First-principles data

- NpBPO [Pmc2$_1$, no. 26]: DFT (r2SCAN) nearest neighbours (B–O) 1.37 Å, nearest neighbours (B–P) 1.96 Å, nearest neighbours (Np–O) 2.35 Å
- PdIr$_5$Sc$_6$ [Cmmm, no. 65]: DFT (r2SCAN) nearest neighbours (Sc–Ir) 2.78 Å, nearest neighbours (Sc–Pd) 2.80 Å
- PtTa$_2$Ti [Ama2, no. 40]: DFT (r2SCAN) nearest neighbours (Ti–Ta) 2.54 Å, nearest neighbours (Ta–Ta) 2.57 Å, nearest neighbours (Ti–Pt) 2.83 Å
- Ca6SbAs3 [Cmc21]: r2SCAN+rVV10 nearest neighbours (Ca–As) 2.87 Å, nearest neighbours (Ca–Sb) 2.96 Å
- TlFeMo2O8 [Pnma]: r2SCAN+U nearest neighbours (Mo–O) 1.72 Å, nearest neighbours (Fe–O) 1.98 Å, nearest neighbours (Tl–O) 2.67 Å
- HfMnZn4 [F-43m]: DFT (r2SCAN) nearest neighbours (Zn–Zn) 2.51 Å, nearest neighbours (Hf–Zn) 2.94 Å, nearest neighbours (Mn–Zn) 2.94 Å
- VSnMgCl$_6$ [P-31c, no. 163]: r2SCAN+U nearest neighbours (Mg–Cl) 2.50 Å, nearest neighbours (V–Cl) 2.50 Å, nearest neighbours (Sn–Cl) 2.86 Å
- Y2Rh3Ga [R-3m]: DFT (r2SCAN) nearest neighbours (Rh–Ga) 2.54 Å, nearest neighbours (Y–Rh) 2.89 Å